Compound  System  Theory  Remark  Total energy relative to the wurtzite structure [meV per formula unit]
vacancy-compensated La-doped zinc-blende ZnO (La on 12.5% and vacancies on 6.25% of cation sites)  zero pressure, one Zn39La6O48 SQS  r²SCAN+rVV10  not checked against measurements  19.0
layered hexagonal phase of ZnO with a manganese cation fraction of 4.17%, constrained to stay flat  zero pressure, one Zn46Mn2O48 SQS  LDA  not checked against measurements; a structure has almost no gap, so the k-mesh may be too coarse  118.3
layered hexagonal AlN co-doped with 16.7 cat% Ga and 16.7 cat% Gd, held flat  zero pressure, one Al32Ga8Gd8N48 SQS  PBEsol  not checked against measurements  245.9
cubic zinc-blende AlN with 8.33% of the cations substituted by Li and 16.7% by Si  zero pressure, one Al36Si8Li4N48 SQS  r2SCAN  not checked against measurements  86.5
layered hexagonal (held flat) AlN with Mg on 6.25% of the cation sites and Mo on 2.08% of the cation sites  stress-free, one quasi-random Al44Mg3MoN48 cell  r2SCAN  not checked against measurements  181.1